First-principles data

## TaPt2Ni (Pmmn), (100) surface, 8.8 Å slab
SG4 results
E_vac − EF: 4.94 eV

## Ba3VO6 (Cmc2_1), substitutional Cs on the Ba site (7-fold site), 16.7% Cs doping
LDA+U results
maximum local spin moment: 0.898 μB

## Sc6Au5Ga (Cmmm), (010) surface, 14.3 Å film
vdW-DF3-opt1 results
E_vac − EF: 3.92 eV

## RuPt4Pd3 (I4/mmm), (100) surface, 9.7 Å slab
PBEsol results
γ_surf: 2.32 J/m²

## ordered InP0.75Sb0.25 (Pmm2), neutral P vacancy (site 2 of 2), 32-atom cell, chemical potentials of the pure elements
r2SCAN results
energy of formation: 2.73 eV

## Pd7Cu4Ga (P-3m1), Pt substituting for Pd (next to 6 Cu and 8 Pd), 1 in 21
HSE06 results
remark: doubtful: it includes the strain energy of another functional's geometry
substitution energy: 0.11 eV

## Sr2AgBi (Fm-3m)
PBEsol results
GH: 22.57 GPa
polycrystalline Young's modulus (Hill): 55.90 GPa
elastic stiffness coefficient c11: 69.27 GPa
elastic stiffness coefficient c12: 18.80 GPa
elastic stiffness coefficient c44: 20.95 GPa
VRH Poisson's ratio: 0.238

## alpha-SnO (P4/nmm), Y substituting for Sn, 1 in 16
vdW-DF3-opt1 results
remark: doubtful: it includes the strain energy of another functional's geometry
substitution energy: -3.23 eV

## ZrOsAs (P-62m), (10-10) surface, 11.3 Å slab
rev-vdW-DF2 results
D(E) averaged from about 0.2 eV below to about 0.2 eV above EF: 0.532 states/eV per atom

## TaNbGe (Pnma), (001) surface, 16.9 Å slab
HSE06 results
calculated band gap: 0.00 eV

## Nb2Rh5Pt5 (C2/m), (100) surface, 5.2 Å film
HSE06 results
D(E) averaged from about 0.2 eV below to about 0.2 eV above EF: 0.621 states/eV per atom

## Hf4ZnInC2 (P-6m2), (11-20) surface, 4.9 Å film
PET-MAD-S 1.6 (machine-learned potential) results
γ_surf: 2.26 J/m²

## Ru6Al5P (Immm)
PBEsol results
D(E) averaged from about 0.4 eV below to about 0.4 eV above EF: 0.577 states/eV per atom

## CaMg2AsSb (P3m1)
TM results
calculated largest gap near EF: 1.042 eV
calculated HOMO-LUMO gap: 1.042 eV

## ZrS (P4/nmm), (100) surface, 16.1 Å film
rev-vdW-DF2 results
D(E) averaged from about 0.2 eV below to about 0.2 eV above EF: 0.566 states/eV per atom

## MgAlB4 (P6/mmm), substitutional In on the Mg site, substituted fraction x = 1/4
PET-MAD-S 1.6 (machine-learned potential) results
substitution energy: 2.77 eV

## V2AlN (R-3m), neutral Al vacancy, 28-atom supercell
HSE06 results
D(E) averaged from about 0.4 eV below to about 0.4 eV above EF: 0.632 states/eV per atom

## PtS (P42/m)
r2SCAN results
enthalpy of formation: -0.51 eV atom⁻¹
experiment: PtS (P42/mmc): formation enthalpy = -19.7 kcal/mol (298 K)

## Sr3RuC4 (C2/m)
PET-OMat-S (machine-learned potential) results
enthalpy of formation: -0.03 eV atom⁻¹

## SrMgSc2Au4 (R-3m), substitutional Ti on the Sc site, substituted fraction x = 1/8
PBEsol results
substitution energy: 1.00 eV

## CaFAt (P4/nmm), 2D form, 1L
HSEsol results
calculated min. direct gap: 4.438 eV

## Hg2SnSiP4 (I-4)
r2SCAN results
calculated largest gap near EF: 0.780 eV
calculated HOMO-LUMO gap: 0.780 eV

## Nb2WReSe8 (Pmm2), neutral Re on the Nb site (site 2 of 2), 24-atom supercell
PBEsol+DMFT results
long-time d-shell moment in the paramagnet (maximum over sites): 0.187 μB
largest instantaneous d-shell moment m_inst: 1.701 μB

## Cd4AsSe2I (I-42m)
HSE06 results
effective mass of electrons: 0.10 m0